Crystal; Symmetry; Case; Functional; Remark; ΔHf [eV per atom]
NbZrSTe3; P3m1; -; DFT-LDA; doubtful: it includes the strain energy of another functional's geometry; -0.76
Mn2NiIn3; P4/mmm; -; MACE-MPA-0 (machine-learned potential); -; 0.09
Fe3Sr2O5; Cmmm; FM ordering; r2SCAN meta-GGA; -; -2.03
NiCoCr6Nb2Ti2; P2/m; -; DFT (PBEsol); -; -0.11
Be2Ag4SiGeSe8; Amm2; -; r2SCAN meta-GGA; -; -0.39
CaLi4P2; R-3m; -; MS2; doubtful: it includes the strain energy of another functional's geometry; -0.92
Co3Sc2Si; P6_3/mmc; -; DFT-LDA; doubtful: it includes the strain energy of another functional's geometry; -0.71
PtPd4Se; C2/m; -; AM05; doubtful: it includes the strain energy of another functional's geometry; -0.07
Ba3NaMg4; P4/mmm; -; r2SCAN meta-GGA; -; 0.02
Ga2Ni2PdRh; P4mm; -; PET-OMat-S (machine-learned potential); -; -0.37
Ti3Te4; P63/m; -; DFT-LDA; -; -0.81
cadmium dolomite (CdMgC2O6); -; -; r2SCAN meta-GGA; -; -1.90
Sc2Ca6O; Fm-3m; -; AM05; doubtful: it includes the strain energy of another functional's geometry; -0.43
RhTeBr; R3m; -; RPA@r2SCAN; doubtful: it includes the strain energy of another functional's geometry; -0.53
Bi2ZnSr3O9; P-3m1; -; DFT-LDA; doubtful: it includes the strain energy of another functional's geometry; -2.13
Au5AgCo; R3m; FM ordering; DFT (PBEsol); -; 0.08